DFT results

compound; space group; method; cell volume per atom [Å³/atom]
ordered Hf₀.₅Zr₀.₂₅Ti₀.₂₅SSe; C2/m; r2SCAN+D3(BJ); 23.1